With PBEsol, we obtain for NaAuRe2O8 (I-4) an elastic constant C11 of 55.55 GPa, an elastic constant C12 of 20.75 GPa, an elastic constant C13 of 36.53 GPa, an elastic constant C33 of 65.66 GPa and an elastic constant C44 of -2.17 GPa.
With MACE-MPA-0 (machine-learned potential), we obtain for AgKBrI (R3m, no. 160) an elastic constant C11 of -4.41 GPa, an elastic constant C12 of 45.21 GPa, an elastic constant C13 of 14.91 GPa, an elastic constant C33 of 27.67 GPa and an elastic constant C44 of -6.09 GPa.
With r2SCAN, we obtain for Ga$_2$YN$_3$ (P3m1, no. 156) (remark: doubtful: the cell is unstable against strain in DFT) an elastic constant C11 of 237.4 GPa, an elastic constant C12 of 99.07 GPa, an elastic constant C13 of 84.29 GPa, an elastic constant C33 of 330.9 GPa and an elastic constant C44 of -31.40 GPa.
With SevenNet-0 (machine-learned potential), we obtain for SnLiO$_3$ (P4mm, no. 99) an elastic constant C11 of 185.4 GPa, an elastic constant C12 of 48.04 GPa, an elastic constant C13 of 76.54 GPa, an elastic constant C33 of 205.7 GPa and an elastic constant C44 of -4.07 GPa.
Calculations on Na$_2$NI (P-6m2, no. 187) with PET-MAD-S 1.6 (machine-learned potential) yield an elastic constant C11 of 5.34 GPa, an elastic constant C12 of 32.28 GPa, an elastic constant C13 of 5.19 GPa, an elastic constant C33 of 32.73 GPa and an elastic constant C44 of 5.05 GPa.
With PET-OMat-S (machine-learned potential), we obtain for YCs$_2$AsSe (P-6m2, no. 187) (remark: doubtful: it relaxed to a cell whose proportions differ from the given one's by over 8%) an elastic constant C11 of 31.88 GPa, an elastic constant C12 of 29.87 GPa, an elastic constant C13 of 1.10 GPa, an elastic constant C33 of 22.06 GPa and an elastic constant C44 of -0.80 GPa.
Calculations on fluorite HfH$_2$ with PBEsol (remark: doubtful: the cell is unstable against strain in DFT) yield an elastic constant C11 of 97.43 GPa, an elastic constant C12 of 189.6 GPa and an elastic constant C44 of -46.63 GPa.
With PET-OMat-S (machine-learned potential), we obtain for ordered Si$_{2.5}$Ge$_{0.5}$C$_2$ (R3m, no. 160) an elastic constant C11 of 318.4 GPa, an elastic constant C12 of 87.68 GPa, an elastic constant C13 of 15.91 GPa, an elastic constant C33 of 123.3 GPa and an elastic constant C44 of -63.10 GPa.
With PET-OMAD-S (machine-learned potential), we obtain for Au4NCl (I-4m2) an elastic constant C11 of 107.2 GPa, an elastic constant C12 of 132.2 GPa, an elastic constant C13 of 90.64 GPa, an elastic constant C33 of 130.7 GPa and an elastic constant C44 of -12.26 GPa.
With r2SCAN, we obtain for Cu$_2$PbS$_2$ (I4/mmm, no. 139) an elastic constant C11 of 136.2 GPa, an elastic constant C12 of 41.11 GPa, an elastic constant C13 of 57.56 GPa, an elastic constant C33 of 122.8 GPa and an elastic constant C44 of 16.21 GPa.
Calculations on AlTlCO (P6$_3$mc, no. 186) with MACE-MPA-0 (machine-learned potential) (remark: doubtful: the cell is unstable against strain in DFT) yield an elastic constant C11 of 151.9 GPa, an elastic constant C12 of 154.8 GPa, an elastic constant C13 of 76.68 GPa, an elastic constant C33 of 240.2 GPa and an elastic constant C44 of 9.49 GPa.
Calculations on TiCu (P-6m2) with MACE-MPA-0 (machine-learned potential) yield an elastic constant C11 of 128.9 GPa, an elastic constant C12 of 153.9 GPa, an elastic constant C13 of 86.09 GPa, an elastic constant C33 of 188.0 GPa and an elastic constant C44 of 23.05 GPa.
With SevenNet-l3i5 (machine-learned potential), we obtain for MoCoNi2 (F-43m) an elastic constant C11 of 168.8 GPa, an elastic constant C12 of 238.1 GPa and an elastic constant C44 of 88.91 GPa.
With PET-OMat-S+D3(BJ) (machine-learned potential), we obtain for Ag2S (Fm-3m) an elastic constant C11 of 94.63 GPa, an elastic constant C12 of 96.86 GPa and an elastic constant C44 of 1.89 GPa.
With SevenNet-0 (machine-learned potential), we obtain for AuK$_5$CS (R3m, no. 160) an elastic constant C11 of 18.33 GPa, an elastic constant C12 of 8.94 GPa, an elastic constant C13 of 0.07 GPa, an elastic constant C33 of 0.80 GPa and an elastic constant C44 of 0.01 GPa.
With SevenNet-l3i5 (machine-learned potential), we obtain for PdNi (Pm-3m, no. 221) (remark: doubtful: the cell is unstable against strain in DFT) an elastic constant C11 of 133.4 GPa, an elastic constant C12 of 165.5 GPa and an elastic constant C44 of 94.37 GPa.
With MACE-MPA-0 (machine-learned potential), we obtain for Sn$_2$ZnCuO$_6$ (R3, no. 146) an elastic constant C11 of 241.4 GPa, an elastic constant C12 of 153.0 GPa, an elastic constant C13 of 95.54 GPa, an elastic constant C33 of 202.6 GPa and an elastic constant C44 of -1.94 GPa.
With PET-OMat-S (machine-learned potential), we obtain for ordered HgS$_{0.5}$Se$_{0.5}$ (R-3m, no. 166) (on the lattice of Pb2SSe) an elastic constant C11 of 29.12 GPa, an elastic constant C12 of 12.13 GPa, an elastic constant C13 of 2.07 GPa, an elastic constant C33 of 38.55 GPa and an elastic constant C44 of 0.62 GPa.
With MACE-MPA-0 (machine-learned potential), we obtain for Au$_3$Br$_2$I (I4/mmm, no. 139) (remark: doubtful: it relaxed to a cell whose proportions differ from the given one's by over 8%) an elastic constant C11 of 29.33 GPa, an elastic constant C12 of 18.13 GPa, an elastic constant C13 of 45.52 GPa, an elastic constant C33 of 112.8 GPa and an elastic constant C44 of 7.44 GPa.
With PET-OMat-S (machine-learned potential), we obtain for Ti5VC4 (P-3m1) an elastic constant C11 of 351.3 GPa, an elastic constant C12 of 76.46 GPa, an elastic constant C13 of 48.79 GPa, an elastic constant C33 of 328.6 GPa and an elastic constant C44 of -61.01 GPa.
Calculations on Hg2AsF (R3m) with PET-MAD-S 1.6 (machine-learned potential) yield an elastic constant C11 of 69.47 GPa, an elastic constant C12 of 64.37 GPa, an elastic constant C13 of 19.82 GPa, an elastic constant C33 of 33.44 GPa and an elastic constant C44 of 6.61 GPa.
Calculations on MgRuSb2 (R3m) with PET-OMat-S (machine-learned potential) (remark: doubtful: it relaxed to a cell whose proportions differ from the given one's by over 8%) yield an elastic constant C11 of 43.69 GPa, an elastic constant C12 of 49.41 GPa, an elastic constant C13 of 39.21 GPa, an elastic constant C33 of 80.75 GPa and an elastic constant C44 of 15.10 GPa.
With PET-OMat-S (machine-learned potential), we obtain for InAuLi$_4$Ge$_2$ (R-3m, no. 166) an elastic constant C11 of 84.36 GPa, an elastic constant C12 of 29.31 GPa, an elastic constant C13 of 19.71 GPa, an elastic constant C33 of 90.14 GPa and an elastic constant C44 of 5.70 GPa.
Calculations on WAs$_2$ (I4/mmm, no. 139) with PBEsol (remark: doubtful: the cell is unstable against strain in DFT) yield an elastic constant C11 of 176.3 GPa, an elastic constant C12 of 76.73 GPa, an elastic constant C13 of 67.60 GPa, an elastic constant C33 of 69.01 GPa and an elastic constant C44 of -18.17 GPa.
With r2SCAN, we obtain for Ta (Fm-3m) (remark: doubtful: the cell is unstable against strain in DFT) an elastic constant C11 of 128.0 GPa, an elastic constant C12 of 234.5 GPa and an elastic constant C44 of 83.17 GPa.
In experiments on Fe (Fm-3m), the C11 is 154 GPa (γ (fcc), single crystal, 1428 K, adiabatic, approximate) and the C12 is 122 GPa (fcc, 1428 K). In experiments on Fe (Im-3m), the longitudinal speed of sound is 5.85 km/s (293 K, isotropic solid). In experiments on Fe (α, bcc, Im-3m), the Poisson's ratio is 0.29. Calculations on fcc Fe with PBE (remark: not the ground state; doubtful) yield an elastic constant C11 of 337.8 GPa, an elastic constant C12 of 148.7 GPa, a Poisson's ratio (Hill average) of 0.228 and a longitudinal speed of sound in a polycrystal of 6.738 km/s.
With PET-OMAD-S (machine-learned potential), we obtain for Hf3Ge2 (P63/mmc) (remark: doubtful: the cell is unstable against strain in DFT) an elastic constant C11 of 114.6 GPa, an elastic constant C12 of 54.03 GPa, an elastic constant C13 of 80.26 GPa, an elastic constant C33 of 170.1 GPa and an elastic constant C44 of -155.9 GPa.
With PBEsol, we obtain for MnAuKS$_2$ (I-4m2, no. 119) (remark: not the ground state) an elastic constant C11 of 78.99 GPa, an elastic constant C12 of 25.88 GPa, an elastic constant C13 of 20.51 GPa, an elastic constant C33 of 51.56 GPa, an elastic constant C44 of -3.92 GPa and a largest spin moment on one atom of 4.140 μB.
Calculations on Ti3Ta2 (P3m1) with EAM (force field) yield an elastic constant C11 of -77.46 GPa, an elastic constant C12 of 338.7 GPa, an elastic constant C13 of 66.01 GPa, an elastic constant C33 of 207.0 GPa and an elastic constant C44 of 2.49 GPa.
Calculations on GeC$_3$ (P-6m2, no. 187) (on the lattice of SiC3) with PBE+D3(BJ) (remark: doubtful) yield an elastic constant C11 of 613.1 GPa, an elastic constant C12 of 494.1 GPa, an elastic constant C13 of 15.92 GPa, an elastic constant C33 of 26.11 GPa and an elastic constant C44 of -19.68 GPa.
Calculations on Ni$_4$PdPt (R-3m, no. 166) with PET-OMat-S (machine-learned potential) yield an elastic constant C11 of 345.3 GPa, an elastic constant C12 of 146.4 GPa, an elastic constant C13 of 34.20 GPa, an elastic constant C33 of 354.5 GPa and an elastic constant C44 of -25.68 GPa.
Calculations on BiGaCd$_6$ (R-3m, no. 166) with PET-OMat-S (machine-learned potential) yield an elastic constant C11 of 49.10 GPa, an elastic constant C12 of 39.01 GPa, an elastic constant C13 of 27.22 GPa, an elastic constant C33 of 33.20 GPa and an elastic constant C44 of 1.23 GPa.